Computed values

We ran PET-OMAD-S (machine-learned potential) on CdAgHf2 (P4mm, tetragonal) (-1.5% isotropic strain within the (001) plane) and found that its energy relative to the unstrained cell is 2.933 meV/atom and its mean in-plane stress, positive in tension is -1.456 GPa.
We ran PBE+D3(BJ) on VTiCl6 (P-31m, trigonal) (under uniaxial strain of +0.8% in the [0001] direction) (remark: doubtful) and found that its energy relative to the unstrained cell is 0.308 meV/atom.
When a sheet of ZrSn3S8 (-1.5% uniaxial strain in its plane, at right angles to a shortest lattice vector) is calculated with MACE-MPA-0 (machine-learned potential), the energy relative to the unstrained cell is 1.872 meV/atom and the uniaxial stress, positive in tension is -1.008 N/m.
We ran MACE-MPA-0 (machine-learned potential) on SnCdTl2Te4 (I-42m, tetragonal) (under uniaxial strain of +1.5% in the [110] direction) and found that its energy relative to the unstrained cell is 0.536 meV/atom and its uniaxial stress, positive in tension is 0.323 GPa.
When Zn2MgO3 (P-3m1, trigonal) ((0001) in-plane biaxial strain of +4.5%, no out-of-plane cell relaxation) is calculated with PBEsol, the energy relative to the unstrained cell is 45.14 meV/atom and the mean in-plane stress, positive in tension is 15.51 GPa.
When TiSi3O8 (C2/m, monoclinic) (+2.25% isotropic strain within the (010) plane) is calculated with SevenNet-0+D3(BJ) (machine-learned potential), the energy relative to the unstrained cell is 11.79 meV/atom and the mean in-plane stress, positive in tension is 9.322 GPa.
We ran r²SCAN on CaB6 (Pm-3m) (-2.25% uniaxial strain along [001]) and found that its energy relative to the unstrained cell is 7.475 meV/atom and its uniaxial stress, positive in tension is -10.55 GPa.
We ran PET-MAD-S 1.6 (machine-learned potential) on GaInY2O6 (R3, rhombohedral) (+4.5% [1-100]/[0001] shear strain) and found that its energy relative to the unstrained cell is 5.435 meV/atom and its shear stress is 2.966 GPa.
We ran SevenNet-0 (machine-learned potential) on AlB3N4 (P-43m, cubic) (+4.5% uniaxial deformation along [111], cell otherwise fixed) and found that its energy relative to the unstrained cell is 24.68 meV/atom and its uniaxial stress, positive in tension is 23.73 GPa.
We ran PET-OMat-S (machine-learned potential) on WTi3Si3Ge (Pm) (+1.2% biaxial strain in the (001) plane) and found that its energy relative to the unstrained cell is 3.190 meV/atom and its mean in-plane stress, positive in tension is 2.628 GPa.
We ran MACE-MPA-0 (machine-learned potential) on Zr4WC5 (R-3m) (-1.5% uniaxial strain along [0001]) and found that its energy relative to the unstrained cell is 4.065 meV/atom and its uniaxial stress, positive in tension is -6.893 GPa.
When Al7Ru2Nb3 (Fmmm, orthorhombic) (-1.5% isotropic strain within the (100) plane) is calculated with MACE-MPA-0 (machine-learned potential), the energy relative to the unstrained cell is 5.790 meV/atom and the mean in-plane stress, positive in tension is -3.733 GPa.